Calculated properties

Within MACE-MPA-0 (machine-learned potential), Sn5GeSe6 (C2/m) is found to have a formation energy of -0.4 eV/atom.
Within HSE, SnGe5Se3TeS2 (Cm) (remark: doubtful: it includes the strain energy of another functional's geometry) is found to have a formation energy of -0.1 eV/atom.
Within r²SCAN, Cd6Au (R-3) (remark: without LO-TO splitting) is found to have a highest Γ-point phonon frequency of 147 cm-1.
ZrSeTe (I212121) (+1% uniaxial strain along [010], other dimensions held) was studied in GGA-PBEsol, where its strong-absorption edge at α = 10 × 10⁴ cm⁻¹ equals 1.565 eV, its R(589 nm) equals 37.87 %, its refractive index n (λ = 589 nm) equals 3.744, its extinction coefficient k at 589 nm equals 1.264, its refractive index n (λ = 193 nm) equals 1.482 and its extinction coefficient k at 193 nm equals 1.238.
Within LDA, Ag2PdSe2 (Cmc2_1) is found to have a calculated energy band gap of 0.0 eV.
Within SevenNet-0 (machine-learned potential), NbMn8Co3 (P3m1) is found to have a formation energy of 0.1 eV/atom.
Within GGA-PBEsol, Au3Ag4 (I4/mmm) is found to have a DOS within ~0.2 eV of E_F of 0.269 states/eV per atom.
Within r2SCAN+SOC, BaMgZn2 (R3m) is found to have a formation energy of -0.2 eV/atom.